non-crystalline In–Ga–Zn oxide with [In]:[Ga]:[Zn] = 2:3:1, Ga atom (neighbours O at 1.84, 1.87, 1.88 and 1.88 Å; nearest metal Ga at 3.23 Å; 4.31 Å from the defect) at an O vacancy with one H 4.0 Å away (charge 0; as H on metal; the missing O was bonded to 2 In and 2 Ga; the metals nearest to the vacant site are In at 1.7 Å, Zn at 1.8 Å, Ga at 2.2 Å, Ga at 3.2 Å and Ga at 3.6 Å) / LAK on r²SCAN geometries (remark: not checked against measurements; a learned potential made the glass; it may ionize in a larger cell; the isotropic part lacks core polarization; this form is never the stable one in HSE06) / isotropic ⁶⁹Ga hyperfine coupling: 102 MHz / principal ⁶⁹Ga hyperfine value (smallest in size): 99.0 MHz / principal ⁶⁹Ga hyperfine value (middle in size): 99.0 MHz / principal ⁶⁹Ga hyperfine value (largest in size): 109 MHz
non-crystalline In-Ga oxide of metal composition In:Ga = 1:2, Ga atom (neighbours O at 1.82, 1.86, 1.88 and 1.89 Å; nearest metal Ga at 3.04 Å; 2.93 Å from the defect) at an O vacancy with one H 3.7 Å away (charge 0; as H on metal; the missing O was bonded to 3 Ga; the metals nearest to the vacant site are Ga at 1.7 Å, In at 2.2 Å, In at 2.3 Å, In at 3.0 Å and Ga at 3.4 Å) / HSE06 on r²SCAN geometries (remark: not checked against measurements; a learned potential made the glass; this method's Ga and In couplings were 30 to 70% too small in two measured radicals; the isotropic part lacks core polarization; this form is never the stable one in HSE06) / isotropic ⁶⁹Ga hyperfine coupling: 90.0 MHz / principal ⁶⁹Ga hyperfine value (smallest in size): 86.0 MHz / principal ⁶⁹Ga hyperfine value (middle in size): 86.0 MHz / principal ⁶⁹Ga hyperfine value (largest in size): 96.0 MHz